Task: estimate the HSE result for an O vacancy defect near the polar-face SiO2/4H-SiC interface, model no. 3 (0.6 Å into the amorphous SiO2 from interface 2, the C face, (000-1), of 4H-SiC against SiO2, at a site bonded to 1 C + 1 Si) (remark: one site in one model; shallow levels aren't counted).
Answer: stable charge state across the 4H-SiC band gap 0.00 e